{"formula": "reaction AlH2(EtCp)* → AlH(EtCp)* + H* on Al/Co-terminated CoAl(110)", "xc": "rev-vdW-DF2", "breaking Al-H bond distance at the TS [Å]": 2.45, "imaginary frequency of the transition state (magnitude, rigid slab) [1/cm]": 379, "q_Bader(ads) at the TS [e]": -0.68, "ZPVE correction to the forward barrier height [eV]": -0.04}
{"formula": "AlHI(ads) → AlI(ads) + H(ads) on Al-terminated θ-phase CuAl2(001)", "xc": "rev-vdW-DF2", "breaking Al-H bond distance at the TS [Å]": 2.72, "imaginary frequency of the transition state (magnitude, rigid slab) [1/cm]": 77, "q_Bader(ads) at the TS [e]": -0.84, "ZPVE correction to the forward barrier height [eV]": -0.04}
{"formula": "H abstraction from AlH(N(CH3)3)* by the W(110) surface giving Al(N(CH3)3)* + H*", "xc": "rev-vdW-DF2", "breaking Al-H bond distance at the TS [Å]": 2.13, "imaginary frequency of the transition state (magnitude, rigid slab) [1/cm]": 538, "q_Bader(ads) at the TS [e]": 0.70, "ZPVE correction to the forward barrier height [eV]": -0.06}